DFT results

compound & symmetry & method & closest I–O contact distance [Å] & closest Ti–O contact distance [Å] & closest Cs–O contact distance [Å] \\
\hline
Cs2TiI6O18 & R-3 & DFT (r2SCAN) & 1.80 & 1.95 & 3.11 \\